Crystal & Symmetry & System & Functional & Remark & m_e* [mₑ] \\
\hline
ordered Pb3Zn2Se2Te0.5S2.5 & #6 & on the lattice of Pb6Sn4Se4TeS5 & DFT-r2SCAN & - & 0.31 \\
Ba2SrCl6 & P-62m & on the lattice of Ba2SrBr6 & r2SCAN+D3(BJ) & - & 0.60 \\
ScKFr2Cl6 & #225 & - & DFT-PBEsol & doubtful & 2.29 \\
PbMnCdF6 & P312 & - & WC & - & 0.64 \\